Computed values

tetragonal Rb2BaP4O12 [I-4] was studied in r2SCAN meta-GGA, where its electron density-of-states effective mass equals 0.53 m_e, its NC (300 K) equals 9.5e+18 cm^-3, its E_CB2 − E_CB1 equals 1.34 eV, its mh equals 33 m_e, its hole DOS mass mdh equals 29 m_e and its effective valence band density of states (300 K) equals 4e+21 cm^-3. Within r2SCAN meta-GGA, orthorhombic Na2TiSiS5 [Cmc2_1] is found to have an electron density-of-states effective mass of 4.4 m_e, a NC (300 K) of 2.4e+20 cm^-3, an E_CB2 − E_CB1 of 0.00 eV, a mh of 1.1 m_e, a hole DOS mass mdh of 3.2 m_e and an effective valence band density of states (300 K) of 1.4e+20 cm^-3. orthorhombic Cs2PdRh2S4 [Fmmm] was studied in r²SCAN+rVV10, where its electron density-of-states effective mass equals 6.9 m_e, its NC (300 K) equals 4.5e+20 cm^-3, its energy of the next same-spin conduction band above the lowest conduction band equals 0.02 eV, its mh equals 2.2 m_e, its hole DOS mass mdh equals 4.2 m_e and its effective valence band density of states (300 K) equals 2.1e+20 cm^-3. Within r²SCAN+rVV10, Zr(HPO3)2 [P-3m1] is found to have an electron density-of-states effective mass of 1.3 m_e, a NC (300 K) of 3.8e+19 cm^-3, an E_CB2 − E_CB1 of 0.27 eV, a mh of 2.0 m_e, a hole DOS mass mdh of 2.5 m_e and an effective valence band density of states (300 K) of 9.7e+19 cm^-3.